DFT (PBEsol) gives Ni2GeSi (Pmn21) a formation energy of -0.48 eV per atom.

SevenNet-0 (machine-learned potential) predicts that Al4BAs5 (Imm2) has a formation energy of -0.30 eV per atom.

r2SCAN meta-GGA gives Mg3Ag (Immm) (remark: doubtful: it includes the strain energy of another functional's geometry) a formation energy of -0.10 eV per atom.

DFT (PBEsol) gives YScTaNbO8 (P2) a formation energy of -3.27 eV per atom.